Within WC, BHf₂Te [R-3m, #166] is found to have a volume per atom of 18.6 Å³/atom. CdMg₂S₂Se₄Zn₃ [P1, #1] was studied in GGA-PBEsol (remark: without LO-TO splitting), where its highest Γ-point phonon frequency equals 346 cm-1. C₂N₂NiS₂ [C2/m, #12] was studied in mBJ, where its magnetization M equals 0.29 μB per atom. AlB₂Ga₂P₅ [R3m, #160] was studied in GGA-PBEsol, where its electron effective mass equals 0.42 m₀.